DFT results

With PET-OMAD-S+D3(BJ) (machine-learned potential), we obtain for ordered CaSe0.8Te0.2 (I4/m) (remark: without LO-TO splitting) an ω_max(Γ) of 256 cm^-1. With DFT (r2SCAN), we obtain for Cu3Pb3Se5Te (P3m1) an enthalpy of formation of -0.3 eV/atom.